Calculated properties

We ran DFT (LDA) on the orthorhombic Zn4HgTe5 (100) surface in Imm2 (t_film = 8.7 Å) (remark: doubtful: it includes the strain energy of another functional's geometry) and found that its surface energy is 0.44 J m⁻².